First-principles data

| formula | space group | case | theory | remark | result |
|---|---|---|---|---|---|
| TiCu2Zn | Fm-3m, no. 225 | - | r²SCAN-L | - | near-Fermi-level density of states (DOS, window half-width ≈ 0.2 eV) 0.441 states/eV per atom; ⟨vF⟩ 4.257 10⁵ m/s |
| TiAg2 | P6/mmm, no. 191 | - | HSE06 | - | near-Fermi-level density of states (DOS, window half-width ≈ 0.2 eV) 0.669 states/eV per atom; ⟨vF⟩ 4.948 10⁵ m/s; G_Hill 39.11 GPa; Hill-averaged Young's modulus 105.3 GPa; elastic stiffness constant C11 188.8 GPa; elastic stiffness constant C12 94.64 GPa |
| VNb4 | C2/m, no. 12 | - | HSE06 | doubtful: it relaxed to a cell whose proportions differ from the given one's by over 8% | near-Fermi-level density of states (DOS, window half-width ≈ 0.2 eV) 1.074 states/eV per atom |
| Hf2RhCu3 | P4mm, no. 99 | at 16 GPa | PBEsol | - | near-Fermi-level density of states (DOS, window half-width ≈ 0.2 eV) 0.487 states/eV per atom |
| Au2PSe4 | I-42m, no. 121 | - | r2SCAN | - | near-Fermi-level density of states (DOS, window half-width ≈ 0.2 eV) 0.708 states/eV per atom |
| NiAg5 | Cmmm, no. 65 | +1.5% biaxial strain in the (001) plane | r2SCAN | - | near-Fermi-level density of states (DOS, window half-width ≈ 0.2 eV) 0.349 states/eV per atom; elastic strain energy 1.588 meV per atom; average in-plane stress (tensile positive) 0.987 GPa |
| TaCu3 | I4/mmm, no. 139 | on the lattice of TaNi3 | BEEF-vdW | - | near-Fermi-level density of states (DOS, window half-width ≈ 0.2 eV) 0.682 states/eV per atom; ⟨vF⟩ 3.504 10⁵ m/s |
| KAgAlF6 | C2, no. 5 | - | HSE06 | - | near-Fermi-level density of states (DOS, window half-width ≈ 0.2 eV) 0.548 states/eV per atom |